DFT results

- Mg2GeS4 in #62, Mg antisite on the Ge site (Mg(Ge)), under the most favorable growth conditions for the defect: r²SCAN with HSE06 band edges (remark: further charges may be stable) midgap formation energy 1.71 eV
- In0.75Gd1.25O3 in Ia-3, random alloy: r2SCAN mean absolute spin magnetic moment within Gd atomic spheres 6.84 μ_B
- Sc5As4Te in #71, neutral missing Te atom (v(Te)), Te-rich conditions: r2SCAN E_f 3.20 eV
- Y2Mn2Si2C (0 0 1) in #12, outermost layer Si, subsurface Y: r2SCAN atom-projected moment m of the Mn atoms closest to the surface 2.39 μ_B
- MgHgSi2P4 in I-4, P vacancy, in the growth that favours it most: r²SCAN with HSE06 band edges (remark: further charges may be stable) midgap formation energy 2.44 eV
- Ge3O4 in #135, N-on-O substitution (N(O)), site multiplicity 8, Wyckoff letter h, frac. coords 0.1 0.62 0: r²SCAN with HSE06 band edges (remark: further charges may be stable) number of unpaired spins in charge state 0 1, number of unpaired spins in charge state -1 0.00
- Ba2WO5 in #62, neutral missing W atom (v(W)), W-rich conditions: r2SCAN E_f 13.58 eV
- 2H-WS2 in P63/mmc, C on S's site next to Nb on W's site: HSE06 (-/2-) thermodynamic transition level above the valence band edge 1.12 eV, (-/2-) thermodynamic transition level below the conduction band edge 0.39 eV